We ran r²SCAN on the (10-17) surface of NaPb2LaSnSe5 [R3m] and found that its surface energy is 0.35 J/m2.
When TiGeO4 [Cmmm, No. 65] is calculated with G0W0 with spin-orbit coupling, the calculated band gap is 3.20 eV.